According to PBE0-D3(BJ) on r²SCAN+rVV10 geometries, the reaction Si-O + H2 → Si-H + H-O of one molecule with one Si-O bond in amorphous SiO2 of low density (at one 1.62 Å bond picked for a low transition state, with the attacked Si bonded to 4 O, and the leaving O to 2 Si at an angle of 129° to the bond) (remark: barely checked against measurements; the glass is a bond-switching model; probably about 0.2 eV too low, to judge by coupled cluster on molecules) has a saddle-point energy (isolated molecule + pristine glass taken as zero) of 2.02 eV and an activation energy relative to the molecule's lowest-energy state next to the bond of 2.14 eV.